Calculated properties

| Compound | Case | Functional | Remark | Result |
|---|---|---|---|---|
| freestanding (011)-oriented ZrO₂ thin film 8 cation layers thick, cut from the ferroelectric orthorhombic Pca2_1 phase | bulk P along [001], HF surface density of 3 per 38 Å² on each of the two faces | r2SCAN+rVV10 | not checked against measurements; includes the effect of the field from its faces' net charge; the bare film is only metastable | energy change from the bare film (per HF taken up, negative if favorable) -2.069 eV |
| freestanding (011)-oriented Hf₀.₅Zr₀.₅O₂ thin film 8 cation layers thick, cut from the ferroelectric orthorhombic Pca2_1 phase | polar axis [001], Hf planes alternating with Zr planes, O → 2 F substitution at a coverage of 3 per 37 Å² on each surface | LDA on r2SCAN+rVV10 geometries | not checked against measurements; includes the effect of the field from its faces' net charge; the bare film is only metastable | energy change from the bare film (per O replaced by 2 F, taking up HF and giving off H2O, negative if favorable) -2.128 eV |
| free-standing (010) slab of antipolar orthorhombic (Pbca) HfO₂ with 6 cation layers | HF adsorbed on both surfaces at 2 per 50 Å² each, indexed to lattice parameters 10.0, 5.2 and 5.0 Å | one-shot HSE06 on r2SCAN+rVV10 orbitals and geometries | not checked against measurements; the bare film is only metastable | energy change from the bare film (per HF taken up, negative if favorable) -2.560 eV |